Calculated properties

Within HSE06 defect energies with PBEsol corrections in mass action, 4H-SiC, doped with 10^17.1 cm⁻³ Al, grown at 1900 °C with anion share 1 is found to have a log₁₀ of the free-hole density n$_{h}$ in cm⁻³ of 16.45, a log₁₀ of the concentration of compensating charges in cm⁻³ of 12.64, a log10 dopant solubility [cm^-3] of 19.95 and a dopant supersaturation of -1.91 eV.